Calculated properties

[rev-vdW-DF2] Pt(111) with adsorbed Pt(CH2CHCH2): net Bader charge of the adsorbate = 0.15 e, work-function difference between the surface with and without the adsorbate, one adsorbate per 1.29 nm² = -0.81 eV, largest harmonic frequency of the adsorbed species = 3087 1/cm
[rev-vdW-DF2] Ir(211) with adsorbed NHN: net Bader charge of the adsorbate = -0.39 e, work-function difference between the surface with and without the adsorbate, one adsorbate per 1.09 nm² = -0.37 eV, largest harmonic frequency of the adsorbed species = 3281 1/cm
[rev-vdW-DF2] Ti(CH3) adsorbed on Al-terminated γ-TiAl(110): net Bader charge of the adsorbate = -0.02 e, work-function difference between the surface with and without the adsorbate, one adsorbate per 1.37 nm² = -0.37 eV, largest harmonic frequency of the adsorbed species = 3007 1/cm
[rev-vdW-DF2] Ni(111) with adsorbed CH3CH2CH2CH: net Bader charge of the adsorbate = -0.31 e, work-function difference between the surface with and without the adsorbate, one adsorbate per 0.85 nm² = -0.68 eV, largest harmonic frequency of the adsorbed species = 3005 1/cm
[rev-vdW-DF2] atomic O adsorbed on Si-terminated CoSi2(111) precovered with 16.1 Si per nm², 1.12 nm² cell: net Bader charge of the adsorbate = -1.63 e, adsorption-induced work function change = -0.03 eV, largest harmonic frequency of the adsorbed species = 732 1/cm
[rev-vdW-DF2] Ni(PF3)3(ads) on (Ni,Si)-terminated NiSi(111) (Si precoverage = 13.0 atoms/nm²), 1.54 nm² cell (remark: the search may have missed a lower arrangement of the layer): net Bader charge of the adsorbate = -0.24 e, adsorption-induced work function change = 0.14 eV, largest harmonic frequency of the adsorbed species = 853 1/cm
[rev-vdW-DF2] CH3O on Ru(0001) with preadsorbed ethylbenzene (1.3 molecules/nm²), 1.59 nm² cell, PhEt: ethylbenzene: net Bader charge of the adsorbate = -0.51 e, adsorption-induced work function change = -0.21 eV, largest harmonic frequency of the adsorbed species = 2982 1/cm
[r²SCAN+rVV10] AlH3(NMe3) adsorbed on bare Mo(110), coverage 0.89 per nm², intact (remark: at best metastable, as a reacted form is lower in r2SCAN+rVV10): net Bader charge of the adsorbate = 0.00 e, work function change upon adsorption = -1.93 eV
[r²SCAN+rVV10] BCl3 adsorbate on the clean (111) surface of rhodium, coverage 1.01 per nm², intact (remark: at best metastable, as a reacted form is lower in r2SCAN+rVV10): net Bader charge of the adsorbate = -0.30 e, work function change upon adsorption = -0.11 eV
[r²SCAN+rVV10] acetic acid adsorbed on bare C54-TiSi2(001), coverage 0.64 per nm², intact (remark: the thin slab distorts; the surface is metastable, as it has a lower form): net Bader charge of the adsorbate = -1.53 e, work function change upon adsorption = -0.32 eV
[r²SCAN+rVV10] NEt3 adsorbed on bare Cu2O(111), coverage 0.81 per nm², intact: net Bader charge of the adsorbate = 0.12 e, vacuum level shift ΔE_vac due to adsorption = -1.08 eV
[r²SCAN+rVV10] Ti(NMe2)4 adsorbed on bare Ge(100), with buckled dimers (p(2×2)), coverage 0.78 per nm², intact: net Bader charge of the adsorbate = 0.04 e, vacuum level shift ΔE_vac due to adsorption = -1.50 eV
[r²SCAN+rVV10] O2 on Si0.5Ge0.5(100) whose Si–Ge dimers carry OH on Si and H on Ge, alternating sides along the row, coverage 0.82 per nm², intact (remark: the gap nearly closes, so it's sensitive to the cell and method; one random arrangement of the alloy; at best metastable, as a reacted form is lower in r2SCAN+rVV10; a bond of the surface opens): net Bader charge of the adsorbate = -1.73 e, vacuum level shift ΔE_vac due to adsorption = 0.30 eV, adsorbate magnetic moment, Hirshfeld spin analysis, magnitude = 0.00 μ_B
[r²SCAN+rVV10] octafluorocyclobutane adsorbed on α-cristobalite SiO2(101) with 4.9 Si-CH3 per nm², coverage 0.61 per nm², intact: net Bader charge of the adsorbate = -0.03 e, vacuum level shift ΔE_vac due to adsorption = 0.04 eV
[r²SCAN+rVV10] atomic Cl adsorbed on clean Au(111), coverage 0.86 per nm² (remark: the real surface's reconstruction is left out): net Bader charge of the adsorbate = -0.43 e, work function change upon adsorption = 0.15 eV, adsorbate magnetic moment, Hirshfeld spin analysis, magnitude = 0.00 μ_B
[r²SCAN+rVV10] SiH2Cl2 adsorbed on GaN(0001), with NH2 on three in four of the top Ga atoms and NH3 on the rest, coverage 0.95 per nm², intact (remark: the slab has an unscreened polarization field): net Bader charge of the adsorbate = 0.00 e, vacuum level shift ΔE_vac due to adsorption = -0.15 eV
[r²SCAN+rVV10] adsorption of HfCl4 on fluorinated wurtzite ZnO(0001) carrying 5.6 bridging F per square nanometre, coverage 0.92 per nm², intact (remark: the slab has an unscreened polarization field; a bond of the surface opens): net Bader charge of the adsorbate = 0.09 e, vacuum level shift ΔE_vac due to adsorption = 1.27 eV
[r²SCAN+rVV10] HfCl4 adsorbate on the clean (110) surface of tantalum, coverage 0.81 per nm², intact (remark: partly dissociated, with a bond stretched by over 18%): net Bader charge of the adsorbate = -1.59 e, work function change upon adsorption = -0.72 eV
[r²SCAN+rVV10] CF3COOH on the 2×1 reconstructed Si(100) surface terminated by one Cl per dimer atom, coverage 0.85 per nm², intact (remark: at best metastable, as a reacted form is lower in r2SCAN+rVV10): net Bader charge of the adsorbate = -0.03 e, vacuum level shift ΔE_vac due to adsorption = 0.44 eV
[rev-vdW-DF2] Al(C2H5)3 adsorbed on Al-terminated θ-CuAl2(001) precovered with 2.2 acac per nm², 1.83 nm² cell, acac: acetylacetonate (remark: the surface itself rearranges; the layer rearranges into a higher form than its reference, and a lower one may exist; the layer has a lower arrangement that the search missed): net Bader charge of the adsorbate = -0.02 e, adsorption-induced work function change = 0.39 eV, largest harmonic frequency of the adsorbed species = 2978 1/cm
[r²SCAN+rVV10] trisilylamine adsorbed on 4H-SiC(0001), with one H on each top Si atom, coverage 1.02 per nm², intact: net Bader charge of the adsorbate = -0.01 e, vacuum level shift ΔE_vac due to adsorption = 0.03 eV
[r²SCAN+rVV10] O3 on the unhydroxylated, clean rutile SnO2(110) slab, coverage 0.78 per nm², intact: net Bader charge of the adsorbate = -0.43 e, vacuum level shift ΔE_vac due to adsorption = -0.01 eV
[rev-vdW-DF2] adsorbed atomic O on Si-terminated NbSi2(10-12) (remark: the surface itself rearranges): net Bader charge of the adsorbate = -1.41 e, work-function difference between the surface with and without the adsorbate, one adsorbate per 1.53 nm² = -0.05 eV, largest harmonic frequency of the adsorbed species = 543 1/cm
[rev-vdW-DF2] CH3CCHCCH2 adsorbate on NiSi2(111), Si-terminated: net Bader charge of the adsorbate = -1.93 e, work-function difference between the surface with and without the adsorbate, one adsorbate per 1.15 nm² = -0.42 eV, largest harmonic frequency of the adsorbed species = 2998 1/cm